First-principles data

PBEsol on r2SCAN+rVV10 geometries run on perovskite BaTiO3 with 4 Bi for Ba and 4 Sc for Ti in 8 formula units, one quasi-random cell, stress-free, space group Cc, pseudocubic axes a ≤ b ≤ c (remark: not checked against measurements) finished: average titanium Born charge along a = 5.34 e, site-averaged b-axis Born effective charge of titanium = 5.34 e, Born effective charge along c averaged over all Ti ions = 4.85 e, average scandium Born charge along a = 4.34 e, site-averaged b-axis Born effective charge of scandium = 4.34 e, Born effective charge along c averaged over all Sc ions = 4.32 e
PBEsol on r2SCAN+rVV10 geometries run on anatase TiO2 with 2 W for Ti and 1 Ti vacancy in 16 formula units, lowest arrangement found, stress-free, space group C2, the ideal anatase cell's axes a ≤ b (remark: not checked against measurements) finished: average titanium Born charge along a = 6.35 e, site-averaged b-axis Born effective charge of titanium = 6.35 e, Born effective charge along c averaged over all Ti ions = 5.60 e, average tungsten Born charge along a = 7.82 e, site-averaged b-axis Born effective charge of tungsten = 7.82 e, Born effective charge along c averaged over all W ions = 6.16 e
PBEsol on r2SCAN+rVV10 geometries run on anatase TiO2 with 1 La for Ti and 1 Sb for Ti in 16 formula units, lowest arrangement found, stress-free, space group P1, the ideal anatase cell's axes a ≤ b (remark: not checked against measurements; functionals give different space groups) finished: average titanium Born charge along a = 6.12 e, site-averaged b-axis Born effective charge of titanium = 6.16 e, Born effective charge along c averaged over all Ti ions = 5.26 e, average antimony Born charge along a = 5.37 e, site-averaged b-axis Born effective charge of antimony = 5.30 e, Born effective charge along c averaged over all Sb ions = 5.60 e